At the PBE0@PBE level, a (001)-oriented KSbS$_{2}$ surface (space group C2/c) (14.6 Å thin film) shows an electron affinity of 2.8 eV.

At the RPBE level, a (0001)-oriented β-Si$_{3}$N$_{4}$ surface (7.3 Å thin film) shows an electron affinity of 3.7 eV. In experiments on Si3N4 (amorphous), the electron affinity is 2 eV.

According to HSE06, a two-dimensional structure of ordered MoSSe$_{0.5}$Te$_{0.5}$ (remark: doubtful) has an electron affinity of 3.2 eV.

According to HSE06@PBE, a (11$\bar{2}$0)-oriented wurtzite Si$_{0.5}$Ge$_{0.5}$ surface (5.9 Å thick hydrogen-passivated film) has an electron affinity of 2.7 eV.

At the LDA+U level, a two-dimensional structure of CrOCl (space group Pmmn) (1-layer slab) shows an electron affinity of 5.3 eV.

According to PBEsol, a (100)-oriented Zn$_{2}$HgSeTe$_{2}$ surface (space group Imm2) (4.3 Å thin film) has an electron affinity of 3.8 eV.

According to PBEsol, the (110) surface of SnPbS2 (space group P4/mmm) (11.7 Å film) has an electron affinity of 3.3 eV.

At the PBEsol level, a (100)-oriented SrSbBr surface (space group Fdd2) (3.7 Å thin film) (remark: doubtful: the cells may differ in a second way, such as a distortion that only some of them made, so their differences needn't come from the stated change) shows an electron affinity of 3.0 eV.

According to PBEsol, a two-dimensional structure of Ga$_{6}$TeS$_{2}$Se$_{3}$ has an electron affinity of 3.6 eV.

According to r2SCAN, a (100)-oriented ordered In$_{0.75}$Ga$_{0.25}$Te surface (space group I$\bar{4}$2m) (8.3 Å thin film) has an electron affinity of 4.6 eV.

At the r2SCAN level, the (001) surface of alpha-cristobalite SiO2 (space group P41212) (8.8 Å film) shows an electron affinity of 4.2 eV. Experiment gives SiO2 (amorphous) an electron affinity of 0.9 eV (300 K, approximate).

At the HSE06@PBE level, the (10-10) surface of Mg2ZnO3 (space group P-3m1) (5.2 Å film) shows an electron affinity of 4.1 eV.

According to HSE06@PBE, a (11$\bar{2}$0)-oriented ordered Cs$_{0.5}$K$_{0.5}$Br surface (space group R$\bar{3}$m) (5.0 Å thin film) has an electron affinity of 1.4 eV.

At the PBEsol level, a (11$\bar{2}$0)-oriented ordered Cd$_{0.5}$Mg$_{0.5}$S$_{0.5}$Te$_{0.5}$ surface (space group P3m1) (4.3 Å thin film) shows an electron affinity of 3.4 eV.

At the PBE level, a (11$\bar{2}$0)-oriented ZnSiN$_{2}$ surface (space group R3m) (7.6 Å thin film) shows an electron affinity of 4.3 eV.

At the LDA level, a two-dimensional structure of ordered Sn$_{0.5}$Ge$_{0.5}$S$_{0.5}$Se$_{0.5}$ (space group P2$_{1}$/m) (2 ML) (remark: doubtful: the k-points may have missed a band edge, or a crossing of bands) shows an electron affinity of 4.1 eV.

According to HSE06+D3(BJ), a (100)-oriented Nb$_{2}$S$_{5}$ surface (space group C2) (11.7 Å thin film) has an electron affinity of 5.6 eV.

According to PBE, a (100)-oriented Ga$_{3}$P$_{2}$As surface (space group I$\bar{4}$m2) (7.8 Å thin film) has an electron affinity of 4.1 eV.

According to PBE, a (100)-oriented GeSc$_{2}$Te$_{4}$ surface (space group I$\bar{4}$m2) (8.9 Å thin film) has an electron affinity of 4.2 eV.

At the PBE+D3(BJ) level, a (110)-oriented chalcopyrite CdGeAs$_{2}$ surface (space group I$\bar{4}$2d) (8.4 Å thin film) shows an electron affinity of 4.4 eV.

At the r2SCAN+D3(BJ) level, a two-dimensional structure of α-Bi$_{2}$Se$_{3}$ (1-layer slab) shows an electron affinity of 4.9 eV.

According to r2SCAN, a (100) film of SnGeSiN4 (about 14 Å thick (on the ordered crystal's own axes), with Hf for the outermost Sn) has an electron affinity of 4.3 eV.

According to PBE+D3(BJ), a sheet of BiSbTe3 (space group R-3m) (1 layer) has an electron affinity of 4.3 eV.

At the PBEsol level, a (001)-oriented β-PtI$_{2}$ surface (13.6 Å thin film) shows an electron affinity of 5.2 eV.